DFT results

W at the Σ5 (210)[001] symmetric tilt grain boundary in fcc Rh, most stable site, one solute atom per 0.81 nm² by DFT (r2SCAN) → d_min(W-Rh) at the W solute 2.57 angstrom, Bader charge of the W solute 1.18 e, Voronoi volume of the W solute 13.6 Å^3